amorphous InGaZnO4 (cooled at 3 K/ps), Ga atom (bonded to 4 O; 3.73 Å from the defect) at an O vacancy (charge +2; the missing O was bonded to 1 In, 1 Ga and 2 Zn; nearest metals Zn at 2.1 Å, In at 2.2 Å, Zn at 2.3 Å, Ga at 2.6 Å and Ga at 3.6 Å)
functional: r2SCAN
remark: not checked against measurements; a learned potential made the glass; includes a lasting rearrangement of the glass; without the cell's charged background, about 0.2 eV higher per unit of positive charge; with the core hole its sign may differ
initial-state Ga 1s binding-energy shift (relative to its element's mean in the defect-free film): 0.32 eV
initial-state Ga 1s binding-energy shift (relative to the same atom without the defect): 0.55 eV